Within DFT-HSE06, a substitutional Sb dopant adjacent to a vacancy in Si-I (charge 0, spin 1/2, about Cs symmetry, nucleus: Si with 4 Si at 2.35 to 2.36 Å, 3.83 Å from the atom with the most spin, mean of 2 alike) (remark: the ground state is unsure) is found to have a N↑ − N↓ in the atom's Voronoi cell of 0.035 electrons, a PAW-sphere s spin population of the atom of 0.003 electrons, a l = 1 component of the spin population in the atom's PAW sphere of 0.013 electrons and an atomic d spin population ρ_d (PAW sphere) of 0.001 electrons.